Simulation summary

Task: estimate the PBEsol result for the band of the torsion of OH bonded to Hf (one mode per cell) at the reacting site after the step Hf-O-H* + TiCl4 → Hf-O-TiCl3* + HCl (earlier: HfCl4 binds at O-H and loses Cl as HCl, then H2O replaces the grafted group's Cl with OH, releasing HCl (three times)) on hydroxylated (101) face of α-cristobalite SiO2 with 4.9 OH nm⁻² present as single silanols (cell area 1.6 nm²) (remark: not checked against measurements; the product may have lower forms; less sure, as it couples to atoms that were held; rough, from few k-points).
Answer: IR band intensity per simulation cell (sum over both field directions parallel to the surface) 20 km/mol